1. titanium substituting for indium near the interface of amorphous HfO2 on amorphous In2O3, 3.0 Å deep in a-In2O3, measured from interface 1: TASK (remark: one site in one model; shallow levels aren't counted) most stable defect charge state with the Fermi energy at the amorphous In2O3 valence-band edge 3 e, charge state of lowest formation energy at the conduction band minimum of amorphous In2O3 1 e